Calculated properties

crystal	symmetry	functional	result
HfCo7	P4/mmm	r2SCAN	interband ε2 (3 eV) 17; interband ε2 (5 eV) 7.1
AlBaMgPt2	#119	r2SCAN	states at Fermi level with spin-orbit coupling 0.43 per eV per atom
Co5RhTe12	#12	HSE06	calculated band gap with spin-orbit coupling 0.00 eV
Nb3PdTa4	#123	r2SCAN	colour CIELAB (L*) 81; colour CIELAB (a*) 1; colour CIELAB (b*) 7; colour CIELAB (C*) 7